{"compound": "zinc blende cadmium selenide (110)", "space_group": "F-43m, no. 216", "system": "10.8-Å-thick slab", "method": "PBE0@PBE", "E_vac − E_CBM [eV]": 3.93, "observed": "CdSe (wurtzite, P63mc): electron affinity 4.95 eV (300 K)"}
{"compound": "LaNiCu11", "space_group": "P-1", "method": "PBEsol", "density of electronic states g(E) within roughly 0.4 eV on either side of the Fermi level [states/eV per atom]": 0.375}
{"compound": "Ru9Ir7", "space_group": "P3m1", "method": "r²SCAN", "heat of formation [eV atom⁻¹]": -0.01}
{"compound": "indium gallium nitride InGa5N6", "space_group": "C2, no. 5", "system": "(100) facet, 14.6-Å-thick slab", "method": "PBEsol+D3(BJ)", "E_vac − E_CBM [eV]": 4.56}
{"compound": "Sc-Ni-Zn compound Sc2NiZn3", "space_group": "R-3m, no. 166", "system": "neutral Sc antisite on the Ni site (Sc_{Ni}), simulation box of 24 atoms", "method": "r²SCAN", "average displacement of first-nearest-neighbor atoms away from the defect site [Å]": 0.094, "largest displacement of a host atom [Å]": 0.114}
{"compound": "V3Cr5C4O4", "space_group": "Cm, no. 8", "method": "r²SCAN", "remark": "doubtful: the reference from which the result counts may be unsound", "V2CO–Cr2CO mixing energy (P63/mmc endmembers as reference) [meV/atom]": -55.01}
{"compound": "cobalt aluminide", "space_group": "P3m1, no. 156", "method": "r²SCAN", "density of electronic states g(E) within roughly 0.2 eV on either side of the Fermi level [states/eV per atom]": 0.532, "spin polarisation in the vicinity of the Fermi level [%]": -40.29, "largest atomic spin magnetic moment [μ_B]": 1.775}
{"compound": "silver sulfide Ag2S3", "space_group": "Fdd2, no. 43", "system": "(100) facet, 6.0-Å-thick slab", "method": "r²SCAN", "average distance from each atom to its closest neighbor [Å]": 2.220, "slab thickness between the outermost nuclei [Å]": 5.764, "shortest interatomic distance [Å]": 2.016}
{"compound": "Mg-Y-Ag compound MgYAg", "space_group": "P-62m, no. 189", "method": "LAK", "remark": "doubtful: it includes the strain energy of another functional's geometry", "heat of formation [eV atom⁻¹]": -0.20}
{"compound": "Y5Cu4Al", "space_group": "P4/mmm", "system": "(101) surface, 10.1 Å film", "method": "optB88-vdW", "remark": "doubtful", "density of electronic states g(E) within roughly 0.2 eV on either side of the Fermi level [states/eV per atom]": 0.940}
{"compound": "Cu-Sn-Bi compound Cu4Sn3Bi", "space_group": "Pmm2, no. 25", "method": "LAK", "remark": "doubtful: it includes the strain energy of another functional's geometry", "heat of formation [eV atom⁻¹]": 0.19}
{"compound": "Mg3Y3PdAuCu", "space_group": "P3", "system": "neutral Y-on-Mg antisite, 27-atom cell", "method": "r²SCAN", "average displacement of first-nearest-neighbor atoms away from the defect site [Å]": 0.074, "largest displacement of a host atom [Å]": 0.177}
{"compound": "TiRh", "system": "(001) film, about 8 Å thick", "method": "r²SCAN", "density of electronic states g(E) within roughly 0.2 eV on either side of the Fermi level [states/eV per atom]": 0.737}
{"compound": "Ca3Ag3As2Sb", "space_group": "P31m, no. 157", "system": "substitutional Au on the Ag site (Au_{Ag}), 1-in-18 replacement", "method": "HSE06", "remark": "doubtful", "calculated ε(lowest unoccupied) − ε(highest occupied) [eV]": 0.076}
{"compound": "Zr-Fe-Ni-Pd compound ZrFeNiPd3", "space_group": "R3m, no. 160", "method": "PBEsol", "heat of formation [eV atom⁻¹]": -0.21}
{"compound": "Ba2Lu2O5", "space_group": "P4/mmm", "system": "N substituting for O (6-fold site), 1 in 20", "method": "r²SCAN", "calculated max. energy gap near E_F [eV]": 2.242, "calculated ε(lowest unoccupied) − ε(highest occupied) [eV]": 0.000}